Calculated properties

| formula | system | theory | remark | Ti segregation energy relative to the film centre (negative if favourable) [eV per Ti] |
|---|---|---|---|---|
| free-standing ZrO<sub>2</sub> slab (parent phase: monoclinic P21/c, orientation: (001), cation layers: 6) | 2x1 cell, bare film, Ti-doped at 1 Zr sites, cell area 54 Å², dopants in the 2nd cation layer | r2SCAN+rVV10 | this method missed its lab check | -0.220 |
| isolated slab with 6 metal-atom layers built from bulk ferroelectric Pca21 HfO<sub>2</sub> in the (111) orientation | polar axis c, with 1 × (OH⁻ added on the positive face and H⁺ added on the negative face), doped with 1 Ti for Hf per 45 Å² cell, dopants in the outermost cation layer at the polarization's positive face | one-shot HSE06 on r2SCAN+rVV10 orbitals and geometries | the same calculation in r2SCAN+rVV10 missed its lab check | -0.395 |